Simulation summary

[transition-state theory on HSE06-D3(BJ)//r²SCAN+rVV10] amorphous HfO2 with 6.7 OH/nm², Hf(NO3)4 adsorbed on a full inhibitor layer of aniline (bound by aniline + OH* → C6H6N* + H2O; 4.2 per nm²), at a gas pressure of 10 Pa, in a 1.19 nm² simulation cell (remark: not checked against measurements; one patch of a glass that a learned potential made; with estimated vibrations): common logarithm of the fraction of sites occupied by the intact molecule at equilibrium at 250 °C, disregarding reactions = -9.7
[optB88-vdW//r²SCAN+rVV10] pristine (100) surface of TiN, reaction Ru(EtCp)(NC4H4) → Ru(EtCp)* + NC4H4* (Ru(EtCp)(NC4H4) = (ethylcyclopentadienyl)(pyrrolyl)ruthenium) at a full inhibitor layer of acetylacetone (enol) (bound by Hacac → C5H7O2* + ½ H2; 3.4 per nm²), lateral cell area: 1.78 nm² (remark: not checked against measurements; a surface atom is drawn up, over an unknown barrier; from a constrained structure, not a true saddle; its electronic state is in doubt): apparent barrier (transition state vs. separated reactants) = 5.83 eV, Ea from the adsorbed state = 6.56 eV, ΔETS, inhibited minus uninhibited surface, each at its best site = 6.43 eV
[transition-state theory on r²SCAN+rVV10] amorphous SiO2 with 4.1 OH/nm², reaction C7H5O2* + H* → PhCOOH at a full inhibitor layer of benzoic acid (bound by PhCOOH + OH* → C7H5O2* + H2O; 3.4 per nm²), lateral cell area: 1.45 nm² (remark: this method missed its lab check on layers' densities and losses; one patch of a glass that a learned potential made; the slab has a lower form; with estimated vibrations): −kB d ln k_des/d(1/T) of the gaseous product at 250 °C = 0.82 eV, log10 of the pre-exponential factor for product desorption in s⁻¹ at 250 °C = 17.3, log10 of the desorption rate constant of the gaseous product in s⁻¹ at 250 °C = 9.4
[r²SCAN+rVV10] pristine W(110), inhibitor layer of benzenethiol (bound by PhSH → C6H5S* + ½ H2), lateral cell area: 1.48 nm² (remark: this method missed its lab check on layers' densities and losses): reaction energy per molecule for raising the grafting density from 0 to 0.7 nm⁻² = -4.84 eV